DFT results

When gaseous Mg(vinyl)Cl (name: chloro(vinyl)magnesium) is calculated with binary-encounter-Bethe (BEB) theory on Hartree-Fock orbitals with an ωB97M-V threshold (remark: not checked against measurements), the Maxwellian electron-impact ionization rate coefficient at Te = 2 eV is 3.2e-16 m³/s, the Maxwellian electron-impact ionization rate coefficient at Te = 3 eV is 2.7e-15 m³/s, the Maxwellian electron-impact ionization rate coefficient at Te = 5 eV is 1.7e-14 m³/s and the Maxwellian electron-impact ionization rate coefficient at Te = 10 eV is 8.3e-14 m³/s.
When gaseous AlCl (name: aluminium monochloride) is calculated with binary-encounter-Bethe (BEB) theory on Hartree-Fock orbitals with an ωB97M-V threshold (remark: not checked against measurements), the Maxwellian electron-impact ionization rate coefficient at Te = 2 eV is 3.5e-16 m³/s, the Maxwellian electron-impact ionization rate coefficient at Te = 3 eV is 2.5e-15 m³/s, the Maxwellian electron-impact ionization rate coefficient at Te = 5 eV is 1.4e-14 m³/s and the Maxwellian electron-impact ionization rate coefficient at Te = 10 eV is 6e-14 m³/s.
We ran binary-encounter-Bethe (BEB) theory on Hartree-Fock orbitals with an ωB97M-V threshold on gaseous Se(CF3)Cl (name: chloro(trifluoromethyl)selenium) (remark: not checked against measurements) and found that its Maxwellian electron-impact ionization rate coefficient at Te = 2 eV is 2e-16 m³/s, its Maxwellian electron-impact ionization rate coefficient at Te = 3 eV is 1.6e-15 m³/s, its Maxwellian electron-impact ionization rate coefficient at Te = 5 eV is 1.1e-14 m³/s and its Maxwellian electron-impact ionization rate coefficient at Te = 10 eV is 6.1e-14 m³/s.
We ran binary-encounter-Bethe (BEB) theory on Hartree-Fock orbitals with an ωB97M-V threshold on gaseous HfOBr (name: bromooxohafnium) (remark: not checked against measurements; Hartree-Fock's electronic state may differ from DFT's) and found that its Maxwellian electron-impact ionization rate coefficient at Te = 2 eV is 5.7e-16 m³/s, its Maxwellian electron-impact ionization rate coefficient at Te = 3 eV is 3.5e-15 m³/s, its Maxwellian electron-impact ionization rate coefficient at Te = 5 eV is 1.8e-14 m³/s and its Maxwellian electron-impact ionization rate coefficient at Te = 10 eV is 8.1e-14 m³/s.
When gaseous PtI4 (name: platinum tetraiodide) is calculated with binary-encounter-Bethe (BEB) theory on Hartree-Fock orbitals with an ωB97M-V threshold (remark: not checked against measurements; its ionization threshold is unsure; Hartree-Fock's electronic state may differ from DFT's), the Maxwellian electron-impact ionization rate coefficient at Te = 2 eV is 1.3e-15 m³/s, the Maxwellian electron-impact ionization rate coefficient at Te = 3 eV is 9.1e-15 m³/s, the Maxwellian electron-impact ionization rate coefficient at Te = 5 eV is 5e-14 m³/s and the Maxwellian electron-impact ionization rate coefficient at Te = 10 eV is 2.2e-13 m³/s.
We ran binary-encounter-Bethe (BEB) theory on Hartree-Fock orbitals with an ωB97M-V threshold on gaseous Nb(NEt2)2 (name: bis(diethylamido)niobium) (remark: not checked against measurements; Hartree-Fock's electronic state may differ from DFT's) and found that its Maxwellian electron-impact ionization rate coefficient at Te = 2 eV is 2.1e-15 m³/s, its Maxwellian electron-impact ionization rate coefficient at Te = 3 eV is 1e-14 m³/s, its Maxwellian electron-impact ionization rate coefficient at Te = 5 eV is 5.1e-14 m³/s and its Maxwellian electron-impact ionization rate coefficient at Te = 10 eV is 2.3e-13 m³/s.
We ran binary-encounter-Bethe (BEB) theory on Hartree-Fock orbitals with an ωB97M-V threshold on gaseous WO2(NMe2) (name: (dimethylamido)dioxotungsten) (remark: not checked against measurements; Hartree-Fock's electronic state may differ from DFT's) and found that its Maxwellian electron-impact ionization rate coefficient at Te = 2 eV is 2.2e-16 m³/s, its Maxwellian electron-impact ionization rate coefficient at Te = 3 eV is 1.9e-15 m³/s, its Maxwellian electron-impact ionization rate coefficient at Te = 5 eV is 1.4e-14 m³/s and its Maxwellian electron-impact ionization rate coefficient at Te = 10 eV is 8e-14 m³/s.
We ran binary-encounter-Bethe (BEB) theory on Hartree-Fock orbitals with an ωB97M-V threshold on gaseous RuCl3 (name: ruthenium trichloride) (remark: not checked against measurements; Hartree-Fock's electronic state may differ from DFT's) and found that its Maxwellian electron-impact ionization rate coefficient at Te = 2 eV is 2.2e-16 m³/s, its Maxwellian electron-impact ionization rate coefficient at Te = 3 eV is 2.1e-15 m³/s, its Maxwellian electron-impact ionization rate coefficient at Te = 5 eV is 1.6e-14 m³/s and its Maxwellian electron-impact ionization rate coefficient at Te = 10 eV is 8.8e-14 m³/s.
When gaseous SiMeF2 (name: difluoro(methyl)silicon) is calculated with binary-encounter-Bethe (BEB) theory on Hartree-Fock orbitals with an ωB97M-V threshold (remark: not checked against measurements), the Maxwellian electron-impact ionization rate coefficient at Te = 2 eV is 1.6e-16 m³/s, the Maxwellian electron-impact ionization rate coefficient at Te = 3 eV is 1.1e-15 m³/s, the Maxwellian electron-impact ionization rate coefficient at Te = 5 eV is 7e-15 m³/s and the Maxwellian electron-impact ionization rate coefficient at Te = 10 eV is 4e-14 m³/s.
We ran binary-encounter-Bethe (BEB) theory on Hartree-Fock orbitals with an ωB97M-V threshold on gaseous Si2HCl5 (name: pentachlorodisilane) (remark: not checked against measurements) and found that its Maxwellian electron-impact ionization rate coefficient at Te = 2 eV is 2.6e-16 m³/s, its Maxwellian electron-impact ionization rate coefficient at Te = 3 eV is 2.8e-15 m³/s, its Maxwellian electron-impact ionization rate coefficient at Te = 5 eV is 2.2e-14 m³/s and its Maxwellian electron-impact ionization rate coefficient at Te = 10 eV is 1.3e-13 m³/s.
When gaseous WF3Cl3 (name: trichlorotrifluorotungsten) is calculated with binary-encounter-Bethe (BEB) theory on Hartree-Fock orbitals with an ωB97M-V threshold (remark: not checked against measurements; Hartree-Fock's electronic state may differ from DFT's), the Maxwellian electron-impact ionization rate coefficient at Te = 2 eV is 9.9e-17 m³/s, the Maxwellian electron-impact ionization rate coefficient at Te = 3 eV is 1.2e-15 m³/s, the Maxwellian electron-impact ionization rate coefficient at Te = 5 eV is 1.1e-14 m³/s and the Maxwellian electron-impact ionization rate coefficient at Te = 10 eV is 7.5e-14 m³/s.
We ran binary-encounter-Bethe (BEB) theory on Hartree-Fock orbitals with an ωB97M-V threshold on gaseous SnF4(C2H4) (name: (ethylene)tetrafluorotin) (remark: not checked against measurements) and found that its Maxwellian electron-impact ionization rate coefficient at Te = 2 eV is 4.7e-17 m³/s, its Maxwellian electron-impact ionization rate coefficient at Te = 3 eV is 6e-16 m³/s, its Maxwellian electron-impact ionization rate coefficient at Te = 5 eV is 6.2e-15 m³/s and its Maxwellian electron-impact ionization rate coefficient at Te = 10 eV is 4.7e-14 m³/s.
We ran binary-encounter-Bethe (BEB) theory on Hartree-Fock orbitals with an ωB97M-V threshold on gaseous GaH(OEt) (name: ethoxohydridogallium) (remark: not checked against measurements) and found that its Maxwellian electron-impact ionization rate coefficient at Te = 2 eV is 3.5e-16 m³/s, its Maxwellian electron-impact ionization rate coefficient at Te = 3 eV is 2.3e-15 m³/s, its Maxwellian electron-impact ionization rate coefficient at Te = 5 eV is 1.4e-14 m³/s and its Maxwellian electron-impact ionization rate coefficient at Te = 10 eV is 6.9e-14 m³/s.
When gaseous SiMe3(dmae) (name: (2-dimethylaminoethoxy)trimethylsilane) is calculated with binary-encounter-Bethe (BEB) theory on Hartree-Fock orbitals with an ωB97M-V threshold (remark: not checked against measurements), the Maxwellian electron-impact ionization rate coefficient at Te = 2 eV is 5.1e-16 m³/s, the Maxwellian electron-impact ionization rate coefficient at Te = 3 eV is 4.1e-15 m³/s, the Maxwellian electron-impact ionization rate coefficient at Te = 5 eV is 2.9e-14 m³/s and the Maxwellian electron-impact ionization rate coefficient at Te = 10 eV is 1.6e-13 m³/s.
We ran binary-encounter-Bethe (BEB) theory on Hartree-Fock orbitals with an ωB97M-V threshold on gaseous MoHCl2 (name: dichlorohydridomolybdenum) (remark: not checked against measurements; Hartree-Fock's electronic state may differ from DFT's) and found that its Maxwellian electron-impact ionization rate coefficient at Te = 2 eV is 2.2e-16 m³/s, its Maxwellian electron-impact ionization rate coefficient at Te = 3 eV is 2e-15 m³/s, its Maxwellian electron-impact ionization rate coefficient at Te = 5 eV is 1.4e-14 m³/s and its Maxwellian electron-impact ionization rate coefficient at Te = 10 eV is 7.8e-14 m³/s.
We ran binary-encounter-Bethe (BEB) theory on Hartree-Fock orbitals with an ωB97M-V threshold on gaseous PMe3 (name: trimethylphosphine) (remark: not checked against measurements) and found that its Maxwellian electron-impact ionization rate coefficient at Te = 2 eV is 4.8e-16 m³/s, its Maxwellian electron-impact ionization rate coefficient at Te = 3 eV is 3.2e-15 m³/s, its Maxwellian electron-impact ionization rate coefficient at Te = 5 eV is 1.8e-14 m³/s and its Maxwellian electron-impact ionization rate coefficient at Te = 10 eV is 9.1e-14 m³/s.